1. amorphous ternary oxide containing gallium and zinc in a mole ratio of 1 to 1, Ga atom (with a share of the trapped electrons; neighbours O at 1.94, 1.95, 2.03 and 2.05 Å; nearest metal Ga at 2.47 Å; 2.64 Å from the defect) at interstitial H (charge -1; as a hydroxyl; nearest metals Zn at 2.4 Å, Zn at 2.5 Å, Ga at 2.6 Å, Zn at 2.7 Å and Ga at 2.9 Å): r2SCAN ΔSCF (remark: not checked against measurements; a learned potential made the glass; metals trap two of the electrons; without the cell's charged background, about 0.2 eV higher per unit of positive charge) Ga 2p core-level binding energy shift relative to the Ga average in the defect-free film -0.44 eV
2. tetragonal strontium titanium oxide (space group I4/mcm, No. 140), Ti-site Ag, charge -1, spin 1, about C1 symmetry, nucleus: O with 2 Ti at 1.93 to 1.98 Å and 2 Sr at 2.61 to 2.67 Å, 5.85 Å from the atom with the most spin, mean of 2 alike: r2SCAN on HSE06 geometries (remark: some of the distortion may be the host's own) nuclear quadrupole coupling constant of ¹⁷O -0.92 MHz, Voronoi atomic spin population ρ 0.014 electrons